Computed values

TiVSn [I4/mmm] | PBEsol | average DOS within approximately ±0.2 eV of the Fermi level 0.662 states/eV per atom | G_Hill 34.67 GPa | Young's modulus E in the Hill approximation 95.61 GPa | C11 145.6 GPa | C12 134.9 GPa | C13 99.20 GPa
Hf4Se (hafnium selenide) [I-42d, No. 122] | optB88-vdW (remark: doubtful: it includes the strain energy of another functional's geometry) | formation energy -0.38 eV atom⁻¹
MgNiSi (magnesium nickel silicide) [P4/nmm, No. 129], neutral antisite silicon on the magnesium sublattice, 48-atom cell, from the pure elements | optB86b-vdW (remark: doubtful: it includes the strain energy of another functional's geometry) | ΔE_f 0.94 eV
MgTiGa2 intermetallic [P4/mmm, No. 123], neutral antisite titanium on the gallium sublattice, 32-atom cell, from the pure elements | HSE06 (remark: doubtful: it includes the strain energy of another functional's geometry) | ΔE_f 0.93 eV